Computed values

- InAs (F-43m) with S on 6.25% of the As sites (1.1×10²¹ cm⁻³), periodic array of neutral dopants, at the undoped r2SCAN+rVV10 lattice, no spin-orbit coupling: LAK on r2SCAN geometries (remark: not checked against measurements) electron–dopant coupling strength (RMS matrix element × cell volume, Δk = 1.03 Å⁻¹, 1.19 eV from the CB edge) 54 eV Å³
- rearranged configuration of a-Si3N4 with surface NH2 and NH after HCl adsorption at 3.4 molecules/nm², 1.16 nm² slab cell: r2SCAN+rVV10 (remark: a rebuilt layer, which a real surface needn't reach; one patch of a glass that a learned potential made) mean QTAIM (Bader) atomic charge in the starting surface, surface N subsequently bonded to 1 added H -1.83 e, q_N from Bader analysis, averaged over surface N with 1 bonded added H, after modification -1.58 e, pre-modification average N–Si back-bond distance (bonds that remain unbroken) at surface N sites that bind 1 added H 1.743 Å, post-modification average N–Si back-bond distance (unbroken bonds) at surface N sites with 1 added H 1.722 Å
- PtPb [P63/mmc]: r2SCAN + spin-orbit coupling (remark: not checked against measurements) (ħω_p,a)² 48.5 eV², cc component of the squared intraband plasma frequency, (ħω_p,cc)² 23.5 eV²
- reaction H2O + Si(OH)2(CH2Cl)(OSiH3) → SiH3(OH) + Si(OH)3(CH2Cl) in aqueous solution, undissociated species, c = 1 mol/L, pure H2O as implicit solvent only: LC-ωPBE-D3(BJ)/SMD//B3LYP-D4 (remark: checked against only a few measurements) ΔG_rxn at 25 °C 9.8 kJ mol⁻¹
- amorphous InGaZnO4 of low density (5.24 g/cm³), O atom (bonded to 1 In and 2 Ga; 3.71 Å from the defect) at interstitial H (charge -1; as a hydroxyl; nearest metals Zn at 2.5 Å, Ga at 2.5 Å, In at 2.6 Å, In at 2.7 Å and Zn at 3.0 Å): r2SCAN (remark: such values missed their lab check; a learned potential made the glass; metals trap two of the electrons, and in HSE06 such forms are almost never as stable as charge +1; includes a lasting rearrangement of the glass) NQCC C_Q for ¹⁷O 5.55 MHz, electric field gradient asymmetry parameter 0.28
- gaseous AlCl(NMe2), name: chloro(dimethylamido)aluminium: r2SCAN-D4//ωB97X-D3(BJ) (remark: not checked against measurements) ionization energy without geometry relaxation 8.19 eV, adiabatic ionization energy (AIE) 7.24 eV, vertical electron affinity EA_v 1.08 eV, adiabatic electron affinity (AEA) 1.56 eV, vertical photodetachment energy of the anion 1.97 eV
- wurtzite Al0.75Sc0.25N with Ca on 8.33% of the cation sites and Hf on 8.33% of the cation sites, stress-free, one quasi-random Al28Sc12Hf4Ca4N48 cell, single domain: r2SCAN (remark: not checked against measurements) elastic stiffness C11 275 GPa, elastic stiffness C12 143 GPa, elastic stiffness C13 127 GPa, elastic stiffness C33 193 GPa, elastic stiffness C44 94 GPa
- gas-phase dissociative ionization e⁻ + HfCpH → HfCp⁺ + H + 2 e⁻: CCSD(T)//ωB97X-D3(BJ) (remark: not checked against measurements; a ground state's spin is unsure; a structure keeps a stray imaginary mode) reaction threshold energy from thermochemistry at 0 K 9.10 eV
- Lu3Ni6Si2 (lutetium nickel silicide) [Im-3m], r2SCAN lattice parameters and atomic positions: LAK + Boltzmann transport with a constant relaxation time (remark: the same calculation in r2SCAN missed its lab check on Hall coefficients for a constant mean free path) ordinary RH (295 K, B → 0) -24.3 ×10⁻¹⁰ m³/C
- one Zn atom on free-standing monolayer GaSe with one Se vacancy in the upper face: RPBE on r2SCAN+rVV10 geometries (remark: not checked against measurements; a trap on the path costs more to leave; from below, a trap on the path costs more to leave) activation energy for passing through the sheet from above, starting from the landing site 1.33 eV, activation energy for passing through the sheet from below, starting from the landing site 1.27 eV
- isolated H adatom on single-layer MoS2: transition-state theory on HSE06//r2SCAN+rVV10 with r2SCAN+rVV10's prefactor (remark: the same calculation in r2SCAN+rVV10 missed its lab check on barriers) single-path hopping rate in the most favorable direction at 25 °C 460000 s⁻¹, single-path hopping rate in the most favorable direction at 100 °C 1.5e+07 s⁻¹, single-path hopping rate in the most favorable direction at 250 °C 8.3e+08 s⁻¹, single-path hopping rate in the most favorable direction at 400 °C 8.1e+09 s⁻¹
- amorphous InZnO_x (In/Zn = 5/1), O atom (bonded to 1 In and 2 Zn; 1.65 Å from the defect) at interstitial H (charge +1; as a hydroxyl; nearest metals Zn at 2.2 Å, In at 2.5 Å, In at 2.5 Å, Zn at 2.7 Å and In at 2.8 Å): HSE06 on r2SCAN geometries (remark: such values missed their lab check; a learned potential made the glass) NQCC C_Q for ¹⁷O -3.94 MHz
- anatase polymorph of TiO2 with 1 O-site vacancy and substitution of 2 Ti by Al per 8 formula units, one quasi-random arrangement, no external stress, P-1 space group, axes of the anatase parent cell with a ≤ b, single-domain fixed-cell response at 0 K: PBEsol (remark: the same calculation in r2SCAN+rVV10 missed its lab check; the anatase cell is partly reconstructed) mean zero-frequency dielectric permittivity ε(0) 19.4, εa(0) 16.1, static dielectric constant along b 23.0, εc(0) 19.0
- N dangling bond (backed by two Si) near the interface of Si3N4 on the polar faces of GaN, 3.4 Å into the amorphous Si3N4 from interface 2, the N face, (000-1), of GaN against Si3N4, Fermi level at the VBM of GaN, against H2 molecules: HISS (remark: one site in one model; not checked against measurements) E^f (q = 0), H-passivated site as reference 2.25 eV, E^f (q = -1), H-passivated site as reference 4.34 eV
- low quartz (silicon dioxide), vacancy–vacancy defect pair (VO–VO), charge +1, spin 1/2, about C1 symmetry, nucleus: Si with 2 O at 1.64 Å and 1 Si at 2.41 Å, with the most spin: HSE06 (remark: this charge is never the stable one; the isotropic part lacks core polarization) isotropic part of the ²⁹Si hyperfine tensor -710 MHz, anisotropic ²⁹Si hyperfine constant b (A∥ = a + 2b) -64.4 MHz
- anatase TiO2:In,Li (2 In replacing Ti, 2 interstitial Li, 8-formula-unit cell), lowest in energy of the arrangements tried, relaxed to σij = 0, P1 space group, ideal anatase frame with a ≤ b, one domain, fixed-strain response at 0 K: PBEsol (remark: the same calculation in r2SCAN+rVV10 missed its lab check) min. principal dielectric constant (static) 17.3, intermediate principal value of the static permittivity tensor 27.1, largest principal static dielectric constant 39.2
- reaction Al(CH3CH(CH2)CH3)2(Me-amd)* → Al(CH3CH(CH2)CH3)2* + Me-amd* on Al-terminated θ-CuAl2(001), Me-amd: N,N'-dimethylacetamidinate: r2SCAN+rVV10//rev-vdW-DF2 (remark: the same calculation in rev-vdW-DF2 missed its lab check; the path may rise further; only an estimate, as no saddle converged) intrinsic activation energy of the surface step, from the adsorbed reactant 1.06 eV, saddle-point energy with respect to the gaseous reactant -1.05 eV
- pristine (001) facet of m-HfO2, surface Hf atom (bonded to 5 O, and to Cl of the adsorbate; 0.8 Å below the adsorbate-free surface's top heavy atom; Hf-O 1.98 to 2.53 Å, Hf-adsorbate Cl 2.57 Å) beside reacted BCl3 (split into BCl2 (on Hf and O) and Cl (on Hf)), coverage 0.95 × 10¹⁴ cm⁻²: HSE06 ΔSCF on r2SCAN+rVV10 geometries (remark: its lab check passed, but had no case like this; the surface is metastable, as it has a lower form; its calibration, in a metal, may not carry over; other products may be lower; less sure for a transition metal in a compound) Hf 4f7/2 XPS peak position on a binding-energy scale zeroed at the adsorbate-free surface's vacuum level and calibrated with one measured line 21.98 eV
- gas-phase reaction SeCl(NHtBu) → SeCl + NHtBu: ωB97M(2)//PBE0-D3(BJ) (remark: not checked against measurements) enthalpy of bond dissociation at 298 K 258.2 kJ mol⁻¹
- TiN [Fm-3m], Pd migration by the vacancy mechanism, on N's site, paired with a vacancy of N: optB86b-vdW on r2SCAN geometries (remark: not checked against measurements) solute–vacancy binding energy (positive = attractive) 0.04 eV
- YAl3N4 (yttrium aluminum nitride) [Cm], aluminum-site zirconium (ZrAl), chemically ordered alloy, 2a site, 4 N neighbors, mean bond length 1.95 Å: DD-RSH-CAM (remark: a further charge may be stable; this method missed its lab check) max. stable charge state q 1 e, lowest stable net charge 0.00 e
- 4H-silicon carbide [P6_3mc], silicon-site manganese (MnSi), ground-state configuration in each charge state: HSE06 (remark: not checked against measurements) relaxation volume in charge state 0 3.2 Å^3, slope of the defect formation energy versus biaxial strain in the (001) plane (tensile positive) for charge state 0 -17 meV/%, slope of defect formation energy vs. axial tensile strain, uniaxial stress in the [100] direction, q = 0 -7 meV/%
- 3C-gallium(III) phosphide, phosphorus-site hydrogen (HP), charge-neutral defect, H relaxed from the lattice site to an interstitial-like position next to a vacancy: HSE06 (partly with r2SCAN force constants) + T-matrix and Boltzmann transport (remark: the same calculation in r2SCAN missed its lab check) κ_lat(300 K) at a defect concentration of 1×10¹⁷ cm⁻³ 113 W/(m·K), lattice thermal conductivity (LTC) with 1 × 10^18 defects/cm^3 at T = 300 K 104 W/(m·K), κL at 300 K with 1 × 10¹⁹ defects/cm³ 71.4 W/(m·K), lattice contribution to the thermal conductivity at 300 K with 1 × 10²⁰ defects per cm³ 32.7 W/(m·K), phononic thermal conductivity at 300 K with 1 × 10²¹ defects per cubic centimetre 13.4 W/(m·K)
- P on the Co site at the coincidence interface between B20 CoSi(001) and Ti-terminated TiN(111), site of lowest segregation energy, one solute atom per 1.15 nm², near-coincidence match of 6:15 surface cells, in-plane rotation 0°, misfit accommodated by straining TiN 1.5% and -2.4%: r2SCAN (remark: an idealized interface, with no sites tried inside the TiN; the host has moments that may be an artifact; the interface was relaxed in a higher electronic state) closest P-Co separation at the solute atom 2.21 Å, closest P-Ti separation at the solute atom 2.36 Å, closest P-Si separation at the solute atom 2.42 Å, Bader charge of the P solute -1.03 e, phosphorus solute atomic volume from Voronoi analysis 12.8 Å^3